We ran r2SCAN+rVV10 on initially bare (100)-oriented MgO after a surface uptake of 11.4 × 10¹⁴ HBr/cm² (1.41 nm² cell) (remark: a rebuilt layer, which a real surface needn't reach) and found that its number of broken back bonds in the cell is 33.
When the 4H-SiC(0001) surface with one OH on every topmost Si atom, after substitution of Cl for 1.0 OH per nm² (0.98 nm² cell) is calculated with r2SCAN+rVV10 (remark: on the hexagonally stacked one of this polytype's two terraces; the starting surface has a lower form), the number of broken back bonds in the cell is 0.0.
We ran r2SCAN+rVV10 on restructured a-InGaZnO₄ with OH groups after adsorption of 3.4 HF molecules per nm² (1.16 nm² cell) (remark: a rebuilt layer, which a real surface needn't reach; one patch of a glass that a learned potential made) and found that its number of broken back bonds in the cell is 3.
We ran r2SCAN+rVV10 on Si(100)-(2×1), with one H on each dimer atom, after adsorbing 2.5 HF per nm² (1.18 nm² cell) (remark: a rebuilt layer, which a real surface needn't reach) and found that its number of broken back bonds in the cell is 3.
We ran r2SCAN+rVV10 on the surface obtained from bare a-HfO₂ by exchanging 0.8 O per nm² for 2 F apiece (1.20 nm² cell) (remark: one patch of a glass that a learned potential made) and found that its number of broken back bonds in the cell is 0.0.
When Cl/Cu(110) with 1.4 Cl atoms nm⁻² adsorbed on the originally clean surface (0.72 nm² cell) is calculated with r2SCAN+rVV10, the number of broken back bonds in the cell is 0.0.
When the previously bare (111) facet of bixbyite-phase In₂O₃ on which O atoms at an areal density of 5.1 nm⁻² have each been replaced with 2 Br (1.78 nm² cell) is calculated with r2SCAN+rVV10 (remark: a rebuilt layer, which a real surface needn't reach), the number of broken back bonds in the cell is 4.
When F/Al(110) with 8.9 F atoms nm⁻² adsorbed on the originally clean surface (0.90 nm² cell) is calculated with r2SCAN+rVV10 (remark: a rebuilt layer, which a real surface needn't reach), the number of broken back bonds in the cell is 14.
When O/Pt(111) with 15.0 O atoms nm⁻² adsorbed on the originally clean surface (0.80 nm² cell) is calculated with r2SCAN+rVV10 (remark: a rebuilt layer, which a real surface needn't reach; r2SCAN+rVV10's magnetism here may be an artefact), the number of broken back bonds in the cell is 22.
We ran r2SCAN+rVV10 on α-cristobalite SiO₂(101) (initially 4.9 F/nm²) after 3.7 (O → 2 F) exchanges per nm² (1.63 nm² cell) and found that its number of broken back bonds in the cell is 0.0.
When a rearranged form of fluorinated β-Ga2O3(010), with terminal F and bridging F, after replacing 4.4 O per nm² by 2 F each (1.37 nm² cell) is calculated with r2SCAN+rVV10 (remark: a rebuilt layer, which a real surface needn't reach), the number of broken back bonds in the cell is 5.
When initially bare Mo(110), after adsorbing 4.8 N per nm² (0.84 nm² cell) is calculated with r2SCAN+rVV10, the number of broken back bonds in the cell is 0.0.
When formerly bare TiN(100) after exchanging 2.8 N per nm² for F at 3 F per N (0.71 nm² cell) is calculated with r2SCAN+rVV10 (remark: a rebuilt layer, which a real surface needn't reach), the number of broken back bonds in the cell is 3.
When hydroxylated wurtzite ZnO(0001) with 5.6 bridging OH per nm², plus 7.4 HF per nm² adsorbed on it (1.08 nm² cell) is calculated with r2SCAN+rVV10 (remark: a rebuilt layer, which a real surface needn't reach; the polar slab has an unscreened field), the number of broken back bonds in the cell is 15.
We ran r2SCAN+rVV10 on the surface obtained from bare a-Al₂O₃ by exchanging 7.2 O per nm² for 2 F apiece (1.11 nm² cell) (remark: a rebuilt layer, which a real surface needn't reach; one patch of a glass that a learned potential made; the slab may be too thin) and found that its number of broken back bonds in the cell is 5.
When Br/Au(100) with 8.9 Br atoms nm⁻² adsorbed on the originally clean surface (1.34 nm² cell) is calculated with r2SCAN+rVV10 (remark: a rebuilt layer, which a real surface needn't reach), the number of broken back bonds in the cell is 14.